First-principles data

Formula & Space group & Method & Result \\
\hline
ordered K$_{0.75}$Na$_{0.25}$Si & P2$_1$/c & r²SCAN & bulk over shear modulus 1.79; longitudinal sound speed 4.33 km/s; transverse sound speed 2.45 km/s; mean sound speed 2.72 km/s; Debye temperature 259 K; minimum lattice thermal conductivity 0.52 W/(m K) \\
Li4ZnN3H3 & Imm2 & r²SCAN & electron density of states mass 0.40 m_e; effective density of conduction states at 300 K 6.3e+18 per cm³; distance to the next conduction band 2.21 eV; hole mass 0.79 m_e; hole density of states mass 1.2 m_e; effective density of valence states at 300 K 3.4e+19 per cm³ \\